Task: estimate the r2SCAN result for Ta at the coincidence interface of Cu(111) with N-terminated WC-type TaN(0001) (most stable site, one solute atom per 0.66 nm², matched at 4:3 surface cells, rotated by 30°, TaN strained by -0.6% and -0.6%) (remark: an idealized interface, with no sites tried inside the TaN; the two sides sheared, so it depends on the coverage).
Answer: shortest Ta-N distance from the solute 1.99 Å, shortest Ta-Cu distance from the solute 2.58 Å, Bader charge of the Ta solute 1.93 e, Hirshfeld magnetic moment of the Ta solute 0.00 μB and Voronoi volume of the Ta solute 11.1 Å³